Simulation summary

fluorinated monoclinic HfO2(-111), with 18.3 F per nm², surface Hf atom (bonded to 3 O and 4 F, and to N of the adsorbate; 2.0 Å below the adsorbate-free surface's top heavy atom) beside intact adsorbed HNMe2, coverage 0.76 per nm² / r2SCAN on r2SCAN+rVV10 geometries (remark: the surface is metastable, as it has a lower form; a bond of the surface opens) / ground-state Bader charge of Hf: 2.71 e / q_Bader(Hf) with the core hole (hole charge included): 2.85 e